- monoclinic Ga1 In1 O4 Zn1 (P2/m, monoclinic), N–Sn defect pair (N_{O}–Sn_{Ga}), cation-ordered cell, O site with 2 Ga + 2 Zn neighbours and average bond length 2.03 Å, M = 1 μB at charge +3, M = 0 μB at charge +2: DD-r²SCAN (remark: one charge is never the lowest (negative U); the pair isn't bound at some charges; such barriers missed their lab check, and real ones can be far lower) classical electron capture barrier at charge +3 from the configuration coordinate diagram 0.33 eV, ΔEb for e⁻ capture (Marcus), initial charge state +3 0.39 eV, classical barrier to hole trapping by the defect in charge state +2, from configuration-coordinate curves 0.00 eV, non-radiative hole-capture barrier by Marcus theory, starting from charge state +2 0.01 eV
- V_S–Cl complex near the a-Al2O3/1L-MoS2 interface, at a depth of 1.5 Å in single-layer MoS2 from interface 1: HISS (remark: one site in one model; one charge is only metastable; a broken-symmetry spin state; the same calculation in HSE06 missed its lab check) (-1/-2) charge transition level above the VBM of monolayer MoS2 2.41 eV
- interface between Si4O5N2 and Si(001), Si dangling bond (backed by three Si, a model of the Pb1 centre) with Al in place of the Si near the interface, 1.1 Å deep in Si, measured from interface 2: TASK (remark: one site in one model; a metastable level in HSE06; the same calculation in HSE06 missed its lab check) Fermi energy relative to the Si VBM at which charge states +2 and +1 are equally stable 0.60 eV
- V_As near the interface of coherently strained In0.5Al0.5As on In0.5Ga0.5As(001), 6.6 Å deep in In0.5Ga0.5As from interface 1, site coordinated by 2 Ga and 2 In: DFT-HSE06 (remark: one site in one model) net spin moment, q = +3 0.00 Bohr magnetons, nearest In–In spacing across the vacancy for q = +3 4.97 angstrom
- decomposition of surface-bound CO2 to surface-bound CO and O on Si-terminated ZrSi2(021) (c < a < b): rev-vdW-DF2 (remark: not checked against measurements) reaction energy E_rxn, non-interacting separate adsorbates -1.09 eV
- protonolysis reaction In(OH)2Cl(g) + H2O(g) → In(OH)3(g) + HCl(g): PW6B95-D3(BJ)//ωB97X-D3(BJ) enthalpy of reaction at 298 K 86.5 kJ/mol
- β-Ga2O3 (C2/m, monoclinic), Al–Be defect pair (Al_{Ga}–Be_{Ga}), charge +1, spin 1, on the Ga site with 4 O at a mean 1.84 Å and the Ga site with 6 O at a mean 2.00 Å, about C1 symmetry, nucleus: O with 1 Be at 1.73 Å and 2 Ga at 1.93 to 2.13 Å, 2.67 Å from the atom with the most spin: DFT-HSE06 oxygen-17 hyperfine interaction tensor eigenvalue closest to zero 24.7 MHz, oxygen-17 hyperfine interaction tensor eigenvalue with the middle absolute value 24.8 MHz, ¹⁷O A-tensor eigenvalue of largest magnitude -149 MHz, core-polarization contribution to the ¹⁷O isotropic hyperfine coupling constant 49.9 MHz
- decomposition of adsorbed Al(Me-amd)(C2H5) to adsorbed Al(Me-amd) and C2H5 fragments on the Al/Ru termination of RuAl(110), Me-amd: N,N'-dimethylacetamidinate: rev-vdW-DF2 (remark: this method puts whole depositions too far uphill) reaction energy E_rxn, non-interacting separate adsorbates -0.12 eV
- the reaction Ni(CH3)Cl* → NiCl* + CH3* on Al-terminated NiAl(100): optB88-vdW//rev-vdW-DF2 (remark: this method puts whole depositions too far uphill) reaction energy E_rxn, non-interacting separate adsorbates -0.19 eV
- polar orthorhombic HfO2 (Pca2_1, orthorhombic), La–Zr defect pair (La_{Hf}–Zr_{Hf}), charge 0, spin 1/2, about C1 symmetry, nucleus: Hf with 7 O at 2.02 to 2.25 Å, 2.1 Å from the atom with the most spin: DD-PBE0 on HSE06 geometries (remark: a lower, rearranged state exists; the electron may be partly the host's own) integrated spin magnetization in the atom's Voronoi volume -0.012 electrons
- oxidation of the In–P bond in the InP cluster model In(OH)2(H2O)-PH2 by H2O2 in aqueous solution, non-concerted oxidation, 1 mol dm⁻³ etchant, no further explicit water molecules: ωB97M-V/C-PCM//B3LYP-D4 (remark: this method missed its lab check; probably too high, as this functional overestimates saddles with a long O-O bond; includes the metal's uptake of water; the metal may hold too few waters) free energy of transition state 3 relative to the isolated reactants, P-O bond forming while the In-P and O-O bonds break with H transfer, 25 °C 121.7 kJ/mol
- CdTe (F-43m) with Al on 3.12% of the Cd sites (4.5×10²⁰ cm⁻³), periodic array of neutral dopants, at the undoped r2SCAN+rVV10 lattice, no spin-orbit coupling: TASK on r²SCAN geometries (remark: not checked against measurements) n/ND 1
- Ruddlesden-Popper-type Sr4Ti3O10 with calcium substituting for 1 of the strontium atoms in 2 formula units, no residual stress, S.G. P1, a ≤ b in the ideal RP frame: DFT (LDA) (remark: not checked against measurements) length of lattice vector a 3.847 angstrom, b-axis length 3.854 angstrom, lattice parameter c 27.516 angstrom, volume per f.u. 203.98 Å^3, mean octahedron–anion–octahedron bond angle 171.8 °, largest deviation of α, β or γ from 90° 0.2 °
- gas-phase dissociative electron attachment e⁻ + Cu(acac)(PMe3) → Cu(PMe3)⁻ (as loosely held pieces) + acac, acac: acetylacetonato: B2GP-PLYP-D3(BJ)//ωB97X-D3(BJ) (remark: not checked against measurements) thermochemical threshold at 0 K 4.13 eV
- polar Pca2₁ phase of Hf0.5Zr0.5O2 with 12.5 cat.% Gd and compensating vacancies on 3.12% of O sites, biaxially strained (-2%) (001) film, single Hf14Zr14Gd4O62 SQS, coherent polarization reversal, O-crossing path through Pbcm (cation planes traversed): DFT-PBEsol (remark: the same calculation in r2SCAN+rVV10 missed its lab check; real films switch at far lower fields) intrinsic coercive field for forward switching, from the steepest slope of the energy path 20.8 MV/cm, theoretical intrinsic coercivity from the steepest slope of the polarization-reversal path, backward 15.6 MV/cm
- clean Au(100) surface after uptake of 5.9 S atoms/nm², 1.34 nm² surface cell: r²SCAN+rVV10 (remark: a rebuilt layer, which a real surface needn't reach) Q_Bader (mean) of added S bound to 3 Au -0.31 e, ⟨d(S–Au)⟩ for added S bonded to 3 Au 2.351 angstrom